Computed values

When K₂CaMgSb₂ (space group P4̄m2) is calculated with r2SCAN+rVV10, the highest lattice vibrational frequency is 260 cm-1, the ω_LO,max at Γ is 233 cm-1, the phonon band center is 125 cm-1, the Θ_D from the first moment of the phonon DOS is 240 K, the largest phonon DOS gap is 14 cm-1 and the vibrational zero-point energy is 23.3 meV/atom.